DFT results

CsZr$_3$CoP$_2$Se$_2$ (space group P3m1, #156), no spin | r2SCAN meta-GGA | volume 21 Å³/atom